HSE06@PBE predicts that Li5PS4Cl2 (space group Amm2) (+0.5% biaxial strain in the (001) plane) has a calculated smallest direct gap of 4.018 eV. HSE06@PBE predicts that an ultrathin sheet of cadmium(II) bromide (on the lattice of CdCl2) has an ionization energy of 7.84 eV. GW (G₀W₀@PBE) predicts that rock-salt strontium sulphide (at 4.5 GPa) has a calculated band gap of 3.89 eV. Experimentally, SrS (face-centred cubic, Fm-3m) at ambient pressure has a band gap of 4.3 eV. r2SCAN predicts that C4 Si1 W3 (space group #215) (on the lattice of Sn3SiC4) has a density of states within about 0.2 eV of the Fermi level of 0.541 states/eV per atom. PBE+D3(BJ) gives trigonal Se (space group P3221) (+1% uniaxial strain along [0001]) a mean electron effective mass of 0.08 m_e. PBE predicts that ordered Cd0.5Zn0.5S0.5Se0.5 (space group #25) (-1.6% biaxial strain in the (001) plane) has a lattice constant a of 4.009 Å, a lattice constant b of 4.058 Å, a lattice constant c of 6.000 Å, a density of 4.913 g/cm³, a mean distance to the nearest neighbour of 2.452 Å and a shortest distance from S to its first shell of neighbours of 2.386 Å. rev-vdW-DF2 gives Mo2 Re1 S8 W1 (space group #25) (+2.4% uniaxial strain along [010], other dimensions held) a mean distance to the nearest neighbour of 2.405 Å, a shortest distance from W to its first shell of neighbours of 2.411 Å and a longest distance from W to its first shell of neighbours of 2.414 Å. PBE predicts that Mn4NiZn5 (space group Cmmm) (+3% biaxial strain in the (001) plane) has a density of states within about 0.2 eV of the Fermi level of 0.648 states/eV per atom, a spin polarisation near the Fermi level of -31.66 % and a largest spin moment on one atom of 2.880 μB. PBE gives Ag1 Bi1 Cd2 O4 (space group #26) a hole mass (harmonic mean over directions) of 2.530 m_e. PW91 gives WTi2VO8 (space group C2/m) (+0.5% biaxial strain in the (010) plane) a net magnetic moment of 0.22 μB/atom. PBEsol predicts that I1 P1 Zn2 (space group #187) (at 0.5 GPa) has a density of states at the Fermi level of 0.186 states/eV per atom and a mean Fermi velocity of 5.554 10⁵ m/s. SevenNet-0 (machine-learned potential) gives Hf1 O6 Ru1 Sn2 (space group #12) a bulk modulus of 105 GPa. PBE gives Zn2SnGeO6 (space group R3) a formation energy of -1.52 eV/atom. revPBE predicts that Ag1 K2 S4 V1 (space group #70) has a formation energy of -1.04 eV/atom. PBE+SOC predicts that TaCuAl2 (space group I4/mmm) has a density of states within about 0.2 eV of the Fermi level of 1.063 states/eV per atom and a mean Fermi velocity of 2.652 10⁵ m/s. LDA gives ordered Mg0.5Hg0.5Te (space group #160) a formation energy of -0.48 eV/atom. r2SCAN+D3(BJ) gives zinc silicon nitride (space group #187) a density of states within about 0.2 eV of the Fermi level of 0.257 states/eV per atom and a mean Fermi velocity of 5.180 10⁵ m/s. LDA predicts that Co1 Ni2 Sn6 (space group #139) (-2.4% biaxial strain in the (001) plane) has a calculated band gap of 0.00 eV. GFN1-xTB (tight binding) predicts that Ti4CN3 (space group C2/m) (+0.75% biaxial strain in the (001) plane) has an energy relative to the unstrained cell of 1.571 meV/atom and a mean in-plane stress, positive in tension of 2.945 GPa. PBEsol gives Au1 In4 (space group #12) (+2% biaxial strain in the (100) plane, other dimensions held) a mean distance to the nearest neighbour of 2.957 Å, a shortest distance from Au to its first shell of neighbours of 2.815 Å and a longest distance from Au to its first shell of neighbours of 2.825 Å. AM05 gives nickel(II) oxide (space group #166) a bulk modulus of 224 GPa. When NiO (R-3m) is measured, the bulk modulus is 173.3 GPa (trigonal, single crystal, 296 K, adiabatic, Hill average, ultrasonic pulse). PBEsol gives Nb1 Ru2 Si2 Zr1 (space group #6) a volume of 15.0 Å³/atom. PET-OMAD-S (machine-learned potential) gives Na2CuClBr2 (space group P3m1) (remark: without LO-TO splitting) a highest zone-center phonon frequency of 230 cm-1. PET-OMAD-S (machine-learned potential) gives AlB2-type molybdenum diboride (-2% biaxial strain in the (0001) plane) (remark: without LO-TO splitting) a highest zone-center phonon frequency of 931 cm-1.